| crystal | space group | system | method | remark | surface energy [J/m²] |
|---|---|---|---|---|---|
| NbCoB2 | Pnma | (010) surface, 7.9 Å film | rMS-RPBEl | doubtful: it includes the strain energy of another functional's geometry | 3.34 |
| Sc₂AsTe | P6₃/mmc, hexagonal | (11-20) facet, t_film = 5.9 Å | DFT (PBEsol) | - | 1.23 |
| LaO₂ | C2/m, monoclinic | (010) facet, t_film = 4.1 Å | DFT-LDA | doubtful: it includes the strain energy of another functional's geometry | 1.09 |
| Sr2SnO4 | Cmce | (110) surface, 13.0 Å film | DFT-LDA | doubtful: it includes the strain energy of another functional's geometry | 1.34 |